First-principles data

With r2SCAN+rVV10, we obtain for HgZnI2 (Cmme) an atomic volume of 36.7 A^3/atom.